DFT results

## hexagonal gallium nitride, Fe–N defect pair (Fe<sub>Ga</sub>–N<sub>i</sub>), charge -1, spin 3/2, about Cs symmetry, nucleus: Ga with 4 N at 1.91 to 1.98 Å, 3.24 Å from the atom with the most spin, mean of 2 alike
HSE06 results
⁶⁹Ga quadrupolar coupling constant C<sub>Q</sub>: -13.5 MHz
quadrupolar asymmetry parameter η<sub>Q</sub>: 0.46
atomic spin population (Voronoi partitioning): 0.005 electrons
net s-electron spin within the atom's projector augmented-wave sphere: 0.001 electrons
N<sub>p</sub>↑ − N<sub>p</sub>↓ in the atom's PAW sphere: 0.002 electrons
d contribution to the site's PAW-sphere spin magnetisation: 0.001 electrons